Compound; System; Method; Remark; Result
molybdenum adatom on aluminum (110); -; GGA-PBEsol; "the same calculation in r2SCAN+rVV10 missed its lab check on barriers; the adatom is metastable, as it's lower once it enters or rearranges the surface"; "lowest-barrier direction's hop activation energy 0.392 eV; hopping barrier in the direction with the second-lowest diffusion barrier 2.264 eV; activation barrier for atomic exchange between the adatom and the surface layer 0.105 eV"
adsorbed O atom on suspended monolayer GeS with the puckered, black-phosphorus-like structure; -; HSE06 hybrid DFT; "the same atoms are lower as another defect; one charge is never the lowest in HSE06 (negative U); such values missed their lab check"; "(0/-1) acceptor level above the valence band 2.43 eV; (0/-1) acceptor level below the conduction band 0.03 eV; (0/-1) charge transition level relative to the vacuum level -3.16 eV"
P21/c-ZrO2; coherent with the (101) plane of the polar phase at -3% biaxial strain, in its own most stable orientation; DFT-LDA; "not checked against measurements; the monoclinic phase is strongly distorted"; "minimum pseudocubic lattice parameter 4.866 Å; median of the three pseudocubic lattice parameters 5.187 Å; largest pseudocubic lattice parameter 5.416 Å"
amorphous Al2O3 on amorphous InGaZnO4; "O atom (bonded to 2 Ga at 1.88 to 1.98 Å and 1 Zn at 1.97 Å; 2.9 Å from the defect's centre; 2.6 Å into the amorphous InGaZnO4 from the interface) at a Ga vacancy with added 2 H (charge -1; 2.0 Å into the amorphous InGaZnO4 from the interface) in a stack"; HSE06 ΔSCF; "atoms' shifts narrowly missed their lab check; one small model of the interface; includes a wider rearrangement of the stack; a lower structure may be missing"; O 1s core-level shift with respect to the mean binding energy in the interior of a-InGaZnO4 without the defect -0.48 eV